Computed values

r2SCAN predicts that tetragonal SiS2 (I-42d) has a calculated band gap E$_{g}$ of 3.53 eV.
LDA gives CdHg$_{4}$S$_{3}$Te$_{2}$ (R3m) (remark: without LO-TO splitting) a highest phonon wavenumber at q = 0 (without LO–TO splitting) of 280 cm⁻¹.
HSE06 gives W$_{2}$GaC (R3m) (+1.2% biaxial strain in the (0001) plane) a mean density of states in a window of roughly ±0.2 eV centred on E$_{F}$ of 0.440 states/eV per atom, an average electron speed at the Fermi level of 6.285 10⁵ m/s, a strain-induced change in total energy of 3.375 meV atom⁻¹ and an average in-plane normal stress (+ tensile, − compressive) of 3.421 GPa.
PBEsol gives AgYGaSn (Pmmm) a volume per atom of 20.8 Å3/atom.
AM05 predicts that MgCd$_{3}$Hg$_{2}$S$_{6}$ (P3m1) has a ΔE$_{f}$ of -0.55 eV/atom.
r2SCAN gives Pb$_{3}$CdSnS$_{5}$ (R3m) (+0.5% uniaxial strain along [0001]) a strain-induced change in total energy of 0.117 meV atom⁻¹ and a uniaxial stress (tension positive) of 0.303 GPa.
PBEsol predicts that TaNb$_{6}$Zn (Pm$\bar{3}$) (remark: without LO-TO splitting) has a highest phonon wavenumber at q = 0 (without LO–TO splitting) of 264 cm⁻¹.
optB88-vdW+U+SOC gives Eu$_{4}$PtPd (C2/m) a magnetic moment of 4.69 μB/atom.
PBEsol on HSE06 bands + spin-orbit coupling predicts that Si (C2/m) (+1.5% biaxial strain in the (001) plane) has an orientation-averaged electron mobility at 300 K of 933.9 cm2/V·s, a mean μ$_{e}$ in the strained plane at 300 K of 1220 cm2/V·s, a μ$_{n}$ (300 K, normal to strain plane) of 361.8 cm2/V·s, an orientation-averaged mobility of holes at 300 K of 2737 cm2/V·s, an average hole mobility in the strained plane at 300 K of 2204 cm2/V·s and a mobility of holes along the normal to the strained plane at T = 300 K of 3804 cm2/V·s. In experiments on unstrained Si (Fd-3m), the hole mobility is 475 cm²/(V s) (single crystal, 300 K, intrinsic). In experiments on unstrained Si (phase not stated), the electron mobility is 1350 cm²/(V s) (300 K, pure, intrinsic).
MS1 predicts that ZrMnPt (P4/nmm) (remark: not the ground state) has a volume per atom of 17.6 Å3/atom.
PBEsol predicts that Mg$_{2}$LaAg$_{2}$ (I4/mmm) has a volume per atom of 23.2 Å3/atom.
PBEsol gives Cr3Si-type Ta$_{3}$Pt an isotropic Poisson ratio (VRH) of 0.312, a longitudinal wave speed c$_{L}$ in a polycrystal of 4.593 km s⁻¹, an isotropic aggregate V$_{S}$ of 2.401 km s⁻¹ and a Debye temperature from elastic wave velocities of 311.4 K.